Calculated properties

Li$_{2}$GeTeO$_{6}$ (space group No. 146), -1.5% biaxial strain in the (11-20) plane; PET-OMat-S (machine-learned potential); E$_{strained}$ − E$_{unstrained}$: 4.452 meV atom⁻¹; mean in-plane stress σ$_{∥}$ (positive = tensile): -5.050 GPa
GeSi$_{5}$ (space group No. 8), -1.2% biaxial strain in the (001) plane; DFT-PBEsol; E$_{strained}$ − E$_{unstrained}$: 3.789 meV atom⁻¹; mean in-plane stress σ$_{∥}$ (positive = tensile): -2.335 GPa
Sn$_{5}$Si$_{3}$ (space group No. 8), +2.25% shear strain between [010] and [001]; DFT-r2SCAN; E$_{strained}$ − E$_{unstrained}$: 1.690 meV atom⁻¹; shear stress σ$_{s}$: 0.835 GPa
Cd$_{3}$ZnSSe$_{3}$ (space group No. 8), +2% biaxial strain in the (001) plane; Stillinger-Weber (force field); E$_{strained}$ − E$_{unstrained}$: 7.165 meV atom⁻¹; mean in-plane stress σ$_{∥}$ (positive = tensile): 2.203 GPa